Compound, Symmetry, Case, Method, Average screening contribution to the Se 3d5/2 shift [eV]
TiH2Se4, P21, element: Se, DFT-r2SCAN, 0.60
Se5O4, P2, element: Se, DFT-r2SCAN, 0.64